Simulation summary

Within r2SCAN, Ni5Ir (C2/m, No. 12) is found to have a cell volume per atom of 11.3 Å^3/atom.